{"compound": "HfO2 in the tetragonal P42/nmc phase with 6.25% carbon substitution on the cation sublattice", "system": "0 GPa, Hf30C2O64 quasirandom supercell, single configuration", "method": "r2SCAN+rVV10", "remark": "the tetragonal cell is distorted, and is tetragonal only on average", "mean Bader charge on C atoms [e]": 2.36, "mean Bader charge on Hf atoms [e]": 2.73, "mean Bader charge on O atoms [e]": -1.36}